| Crystal | Space group | System | Functional | Remark | Result |
|---|---|---|---|---|---|
| SnGe₂SeTe₂ | No. 156 | - | LAK | - | theoretical widest DOS gap near the Fermi level E_F 0.496 eV; theoretical energy gap between occupied and unoccupied states 0.496 eV |
| Ga₅Al₃N₃Sb₄As | No. 156 | - | DFT-LDA | - | mean density of states in a window of roughly ±0.4 eV centred on E_F 0.243 states/eV per atom |
| FeCoNi(100) slab | No. 107 | 3.7 Å film | revPBE | doubtful: it includes the strain energy of another functional's geometry | surface energy σ 2.56 J/m² |
| ordered Rb₀.₅K₀.₅Cl | No. 123 | - | PET-OMat-S (machine-learned potential) | - | formation energy per atom -2.09 eV atom⁻¹ |
| Hf2ZrW3N6 | P-6 | - | PET-OMat-S (machine-learned potential) | - | formation energy per atom -1.08 eV atom⁻¹ |
| rhombohedral BiI₃ | No. 148 | nanosheet, 1 layer | DFT-LDA | - | EA 4.13 eV |
| ordered InP₀.₂As₀.₈ | No. 8 | neutral As vacancy (V_As) (site 1 of 4), 30-atom cell | r²SCAN | doubtful: the moment doesn't fit the electron count, so bands are partly filled on this k-mesh | total spin magnetic moment of the cell 0.875 μB; maximum site-projected spin moment 0.096 μB |
| Be₃ZnO₄(010) slab | No. 38 | 17.0 Å film | PBE+D3(BJ) | - | EA 4.05 eV |
| Be | P63/mmc | neutral Be vacancy, 72-atom cell | r²SCAN | - | mean density of states in a window of roughly ±0.4 eV centred on E_F 0.087 states/eV per atom |
| ordered Ge₀.₅Si₀.₅CrTe₃ | No. 146 | - | r2SCAN+rVV10 | doubtful: it includes the strain energy of another functional's geometry | formation energy per atom -0.30 eV atom⁻¹ |
| Ga6P5As | R3 | Si substituting for Ga (site 3 of 4), 1 in 12 | GGA-PBE | - | ΔE_sub 1.35 eV |
| Cd₂HgS₂Se | No. 156 | neutral Hg on the Cd site (Hg_Cd) (next to 3 S and 1 Se), 24-atom cell, from the pure elements | GGA-PBE | - | formation energy E_f 0.90 eV |